Simulation summary

| Crystal | Case | Theory | Remark | Quadrupole coupling C_Q of ¹⁷O [MHz] | Field-gradient asymmetry η |
|---|---|---|---|---|---|
| low-density non-crystalline InGaZnO₄ (mass density 5.53 g/cm³) | O atom (bonded to 3 In and 1 Zn; 2.66 Å from the defect) at an O vacancy holding one H (charge -1; as H on metal; the missing O was bonded to 3 In and 1 Zn; nearest metals In at 1.7 Å, Zn at 2.0 Å, In at 2.5 Å, In at 2.7 Å and In at 2.8 Å) | r2SCAN | such values missed their lab check; a learned potential made the glass; it may ionize in a larger cell; metals trap two of the electrons, and in HSE06 such forms are almost never as stable as charge +1; the sign means little, as η is near 1 | 2.46 | 0.91 |